First-principles data

We ran RPBE on Ti diffusion in bulk Ir (remark: the same calculation in r2SCAN missed its lab check) and found that its migration energy of the substitutional titanium–iridium vacancy complex is 2.66 eV.